Simulation summary

* low-density amorphous InGaZnO4 (4.75 g/cm³), O atom (neighbours Ga at 1.87 Å (which has 4 O), In at 2.09 Å (5 O), In at 2.21 Å (5 O), In at 2.54 Å (4 O); 2.4 Å from the defect) at an O vacancy (charge 0; the missing O was bonded to 2 In and 1 Ga; nearest metals Ga at 1.9 Å, In at 1.9 Å, In at 2.4 Å, Zn at 3.3 Å and Zn at 3.4 Å), 1 eV broadening, energies calibrated against the measured ZnO peak: LAK with a full core hole on r²SCAN geometries (remark: such values missed their lab check; a learned potential made the glass; the structure isn't a minimum in HSE06) O K-edge XANES onset energy at σ = 0.25 Mb 531.70 eV, center of gravity of the O K-edge absorption from 528 to 548 eV 538.36 eV, photon energy of the 1st of 2 absorption maxima at the oxygen K edge 535.3 eV, O K-edge NEXAFS peak energy (2nd peak out of 2) 538.0 eV